crystal & system & theory & remark & valence band maximum of the slab's upper half relative to vacuum [eV] & local LUMO energy in the slab's upper half (vacuum level as zero) [eV] \\
\hline
Ge(100) 2×1 with each dimer OH-capped on one atom and H-capped on the other, the OH-capped atoms all on the same side of the row, and 3.1 Cl per nm² substituted for OH & 1.28 nm² slab cell & HSE06//r2SCAN+rVV10 & r2SCAN+rVV10 missed its lab check on level shifts & -6.16 & -4.38 \\